Calculated properties

* bare TiN(100) surface versus an amorphous SiO₂ surface with 4.1 OH per nm², initial uptake of WF6 after the inhibitor bis(dimethylamino)dimethylsilane (100 Pa; a full layer wherever it stays), at 10 Pa precursor: transition-state theory on r²SCAN+rVV10 (no better than guessing on published processes) (remark: this method missed its lab check on sticking probabilities; first steps on ideal surfaces, not a film's selectivity; one patch of a glass that a learned potential made; the slab has a lower form; this approach missed its lab check on selectivity) log10 of the uptake rate on TiN(100) over that on SiO2 (250 °C) 11.4
* reaction of [FeF₂(H₂O)₄]⁺ with F⁻ in water to give dissolved [FeF₃(H₂O)₃] and H₂O: r²SCAN-D4/SMD//B3LYP-D4 with no outer waters (remark: the same calculation in ωB97M-V/SMD missed its lab check; the method's mean absolute error on like measurements is 8.8 log units) log10 of the binding constant at 25 °C 19.3
* OSG (SiCOH) with one methyl group per Si atom (modeled as Si₂₂C₂₂O₃₃H₆₆), reaction Si-O + H2 → Si-H + H-O of one molecule with one Si-O bond, representative scissile bond of 1.64 Å, attacked Si center bearing 2 O and 2 C, departing O 2-fold coordinated by Si with a bond angle of 149°: r²SCAN on r²SCAN+rVV10 geometries (remark: not checked against measurements; the glass is a bond-switching model) energy of the molecule beside the bond before it reacts (relative to the free gas and the empty glass) 0.12 eV
* pyridine adsorbed on bare hexagonal La2O3(0001), non-dissociative adsorption, θ = 0.83 nm⁻²: r²SCAN+rVV10 shortest bond from adsorbate N to surface La 2.85 Å
* O replacing one Rh atom at a depth of 0.8 Å in Si-terminated RhSi(011) (MnP structure), off-site relaxation of O, indices for a cell with b < a < c: rev-vdW-DF2 (remark: this method missed its lab check on pure metals) substitution energy (O taken from gaseous H2O minus H2, Rh returned to solid Rh) 1.58 eV, segregation energy (from the like site 3.3 Å deep, negative if this site is favored) -0.82 eV
* an O vacancy with added 2 Cl near the interface of amorphous Al2O3 on amorphous InGaZnO4, 0.2 Å into the amorphous InGaZnO4 from interface 1: HSE06 hybrid DFT (remark: one site in one model; a metastable level; this method missed its lab check) transition level above valence band of amorphous InGaZnO4 (+1/0) 1.06 eV
* gaseous ReH3, name: rhenium trihydride: PBE0-D3(BJ)//ωB97X-D3(BJ) (remark: a ground state's spin is unsure) electronic energy of the triplet relative to the quintet 0.22 eV
* the gas-phase reaction GaFCl2 → GaCl2 + F: a collision-limit estimate on ωB97M(2)//PBE0-D3(BJ) (remark: not checked against measurements) log10 of an upper bound on the high-pressure rate constant in s⁻¹ (200 °C) -38.7, log10 of an upper bound on the high-pressure rate constant in s⁻¹ (300 °C) -29.0, log10 of an upper bound on the high-pressure rate constant in s⁻¹ (400 °C) -22.2
* (Al, Sb) co-doped TiO₂ in the α-PbO₂ structure (1 Al and 1 Sb on Ti sites per 16 f.u.), stress-free P1 structure, lowest-energy arrangement identified: r²SCAN+rVV10 (remark: not checked against measurements; the α-PbO2-type cell's phonons weren't tested) shortest lattice constant 4.529 Å, middle lattice constant 4.894 Å, longest lattice constant 5.490 Å, volume per formula unit 30.43 Å³, largest displacement from an ideal site 0.13 Å
* CH₃CHOH* → CH₃CHO* + H* on Rh(111): harmonic transition-state theory on rev-vdW-DF2 (remark: this method missed its lab check on barriers) log10 of the forward rate constant in s⁻¹ (200 °C) 7.6, log10 of the forward rate constant in s⁻¹ (300 °C) 8.6, log10 of the forward rate constant in s⁻¹ (400 °C) 9.3, log10 of the backward rate constant in s⁻¹ (300 °C, per site at unit coverages) 5.3
* surface-bound NH₂ on silicon-terminated CoSi₂(111): rev-vdW-DF2 net Bader charge on the adsorbate -0.63 e, work function change on adsorption (one adsorbate per 1.12 nm²) -0.53 eV, highest harmonic wavenumber of the adsorbate 3446 cm-1
* reaction SiF* → F* + Si* on Ru/Si-terminated CsCl-type RuSi(110): r²SCAN+rVV10//rev-vdW-DF2 (remark: the same calculation in rev-vdW-DF2 missed its lab check) activation barrier from the adsorbed reactant 1.29 eV
* ordered InAs₀.₂₅P₀.₇₅ [P4̄3m], interstitial aluminum atom, chemically ordered alloy: DD-RSH-CAM (remark: a lower state may be missing; this method missed its lab check on levels) zero phonon line (hole capture at charge +2) 0.71 eV
* wurtzite-structure Al₀.₆₇Sc₀.₃₃N with 8.33% of its cation sites occupied by Gd, unstressed, disorder represented by a single Al₂₈Sc₁₆Gd₄N₄₈ quasirandom cell: GGA-PBEsol (remark: not checked against measurements) lattice constant a 3.332 Å, lattice constant c 5.016 Å
* gold (Au) [Fm3̄m], neutral single vacancy: r²SCAN+rVV10 on rescaled r²SCAN geometries (remark: not checked against measurements) formation energy 0.59 eV [expt.: Au (fcc, Fm-3m): vacancy formation energy = 0.94 eV (monovacancy, quenching)]
* lanthanum- and tantalum-codoped HfO₂, space group Pbcn (No. 60), cation-site fractions 12.5% La and 12.5% Ta, unstressed, disorder represented by a single Hf₂₄La₄Ta₄O₆₄ quasirandom cell: r²SCAN+rVV10 volume per cation site 36.36 Å³
* titanium nitride (TiN) [Fm3̄m], molybdenum incorporated on the titanium sublattice: r2SCAN meta-GGA Bader charge of Mo 1.46 e, magnetic moment of Mo 0.0 μB, relaxation volume 1.0 Å³, shortest Mo-N distance 2.17 Å
* anatase TiO2 with 2 Pb for Ti and 2 O vacancies in 8 formula units, lowest arrangement found, stress-free, space group P-1, the ideal anatase cell's axes a ≤ b, single domain at 0 K and fixed strain: DFT-LDA (remark: the same calculation in r2SCAN+rVV10 missed its lab check; the anatase cell is probably only metastable) lowest principal static permittivity 15.4, middle principal static permittivity 16.7, highest principal static permittivity 22.5
* TiBr₄/β-Si₃N₄(0001) adsorption system with site densities of 6.0 per nm² for NH₂ and 6.0 per nm² for NH, non-dissociative adsorption, θ = 0.67 nm⁻²: rev-vdW-DF2//r²SCAN+rVV10 (remark: not checked against measurements) adsorption energy (negative if bound) -0.68 eV
* cyclic surface species [CH₂CH₂CH₂CHCH] on the Si termination of NbSi₂(101̄2): detailed balance with unit sticking on r²SCAN+rVV10//rev-vdW-DF2 (remark: the same calculation in rev-vdW-DF2 missed its lab check on binding energies) log10 of the desorption rate constant in s⁻¹ (200 °C) 4.9, log10 of the desorption rate constant in s⁻¹ (300 °C) 7.1, log10 of the desorption rate constant in s⁻¹ (400 °C) 8.6
* H₂S on the pristine SrO-terminated (001) surface of tetragonal SrTiO₃, non-dissociative adsorption, θ = 0.83 nm⁻²: r²SCAN+rVV10 (remark: the real surface's reconstruction is left out; at best metastable, as a reacted form is lower in r2SCAN+rVV10) net Bader charge on the adsorbate -0.04 e, vacuum level shift on adsorption -0.17 eV
* monoclinic hafnia, copper incorporated on the hafnium sublattice, charge +1, spin 1, about C1 symmetry, nucleus: Cu with 4 O at 1.80 to 1.84 Å, part of the defect, 1.84 Å from the atom with the most spin: HSE06 hybrid DFT (remark: not checked against measurements; a lower, rearranged state exists; the ground state is unsure) quadrupole coupling eQVzz/h of ⁶³Cu 98.8 MHz, field-gradient asymmetry η 0.22
* titanium trialuminide (Al₃Ti) [I4/mmm], (213) facet, outer planes as cut: Ti/Al/Al/Al at depths of 0.0/0.4/0.7/1.1 Å, axes: 3.8 × 3.8 × 8.6 Å: rev-vdW-DF2 (remark: not checked against measurements) work function 3.89 eV
* ZrO2 [P42/nmc], interstitial Ta: HSE06 hybrid DFT (remark: this charge state isn't settled) distance from the Ta atom to its nearest neighbour, O (charge +5) 1.93 Å, distance from the Ta atom to its nearest neighbour, O (charge +3) 2.14 Å, distance from the Ta atom to its nearest neighbour, O (charge +1) 2.15 Å